PBEsol on HSE06 geometries predicts that an Ir substitutional on Ga in beta-Ga2O3 [C2/m] (charge +2, spin 1, on the Ga site with 6 O at a mean 2.00 Å, about Cs symmetry, nucleus: Ga with 6 O at 1.90 to 2.21 Å, 3.17 Å from the atom with the most spin, mean of 2 alike) has a nuclear quadrupole coupling constant (NQCC) of gallium-69 of 13.2 MHz and a Voronoi spin population of the atom of 0.007 electrons. HSE gives an Al substitutional on Ga adjacent to a Fe substitutional on Ga in α-GaN (charge 0, spin 5/2, about C1 symmetry, nucleus: Ga with 4 N at 1.95 Å, 3.2 Å from the atom with the most spin) a nuclear quadrupole coupling constant (NQCC) of gallium-69 of -1.90 MHz, a quadrupole asymmetry parameter of 0.86, a Voronoi spin population of the atom of 0.009 electrons, a l = 0 projected spin population in the atom's PAW sphere of 0.002 electrons, a l = 1 component of the spin population in the atom's PAW sphere of 0.004 electrons and a d contribution to the site's PAW-sphere spin magnetisation of 0.004 electrons.